We ran GGA-PBE on WSnO4 in P4/mmm (+2.4% biaxial strain in the (110) plane) and found that its mean density of states in a window of roughly ±0.2 eV centred on EF is 0.641 states/eV per atom and its mean biaxial stress (tension positive) is 11.24 GPa.
When ordered W0.5Mo0.5Si2 in C2/m (shear strain of +4.5% between the [001] and [010] directions) is calculated with revTPSS, the mean density of states in a window of roughly ±0.2 eV centred on EF is 0.080 states/eV per atom.
We ran GFN1-xTB (tight binding) on GeSi4C5 in R3m (at 6 GPa) and found that its mean density of states in a window of roughly ±0.2 eV centred on EF is 0.276 states/eV per atom.
We ran LAK on TiMoIr3Co3 in P-4m2 (+1% isotropic strain within the (001) plane) and found that its mean density of states in a window of roughly ±0.2 eV centred on EF is 0.530 states/eV per atom, its E_strain is 3.562 meV per atom and its mean biaxial stress (tension positive) is 4.253 GPa.
When La2FeAlO6 in P4/mmm (at 20 GPa) is calculated with BLYP, the mean density of states in a window of roughly ±0.2 eV centred on EF is 0.253 states/eV per atom and the spin polarization near the Fermi level is -60.28 %.
We ran r²SCAN on half-Heusler MgAgSb (+2.4% isotropic strain within the (001) plane) and found that its mean density of states in a window of roughly ±0.2 eV centred on EF is 0.127 states/eV per atom, its E_strain is 4.333 meV per atom and its mean biaxial stress (tension positive) is 1.180 GPa.
When TiRuO4 in Cmmm (+3% isotropic strain within the (100) plane) is calculated with r²SCAN, the mean density of states in a window of roughly ±0.2 eV centred on EF is 0.433 states/eV per atom, the spin polarization near the Fermi level is -97.11 % and the highest spin moment of any atom is 1.170 μ_B.
We ran SCAN on FeCo6Pt in P4/mmm (+1.5% isotropic strain within the (110) plane) and found that its mean density of states in a window of roughly ±0.2 eV centred on EF is 0.750 states/eV per atom, its spin polarization near the Fermi level is -60.18 % and its highest spin moment of any atom is 2.856 μ_B.
We ran revPBE on face-centered cubic Au and found that its mean density of states in a window of roughly ±0.2 eV centred on EF is 0.294 states/eV per atom, its ⟨vF⟩ is 13.26 10⁵ m/s, its polycrystalline shear modulus in the Voigt-Reuss-Hill approximation is 16.61 GPa, its Hill-averaged Young's modulus is 47.73 GPa, its elastic stiffness c11 is 139.6 GPa and its elastic stiffness c12 is 119.7 GPa. In experiments on it, the shear modulus is 28.5 GPa (polycrystal, hard-drawn), the Young's modulus is 80 GPa, the C11 is 192.5 GPa (fcc, single crystal, 300 K) and the C12 is 157 GPa (fcc, single crystal, 298 K).
When ordered InP0.75As0.25 in R-3m is calculated with WC, the mean density of states in a window of roughly ±0.2 eV centred on EF is 0.495 states/eV per atom.
We ran r2SCAN+rVV10 on ReFePdNi5 in P4/mmm and found that its mean density of states in a window of roughly ±0.2 eV centred on EF is 0.901 states/eV per atom, its spin polarization near the Fermi level is -11.43 % and its highest spin moment of any atom is 3.339 μ_B.
When RhNiAs in P4/nmm is calculated with GGA-PBE, the mean density of states in a window of roughly ±0.2 eV centred on EF is 0.193 states/eV per atom.
When Mo6GaP in Pm-3 is calculated with rev-vdW-DF2, the mean density of states in a window of roughly ±0.2 eV centred on EF is 0.440 states/eV per atom.
When Ni2ZnC in Fm-3m is calculated with GGA-PBE, the mean density of states in a window of roughly ±0.2 eV centred on EF is 0.770 states/eV per atom and the ⟨vF⟩ is 3.089 10⁵ m/s.
When K2ZrMoO6 in P4/mmm (at 4 GPa) is calculated with GGA-PBEsol, the mean density of states in a window of roughly ±0.2 eV centred on EF is 0.113 states/eV per atom.
We ran TPSS on Pb2ZnTe3 in I4/mmm (at 1 GPa) (remark: doubtful) and found that its mean density of states in a window of roughly ±0.2 eV centred on EF is 0.072 states/eV per atom.